Computed values

| Compound | Symmetry | Functional | V/N [Å³ per atom] |
|---|---|---|---|
| Hf2Ta2Al3 | P6/mmm | BLYP | 18.5 |
| AuIn | Pm-3m | sX-LDA | 20.6 |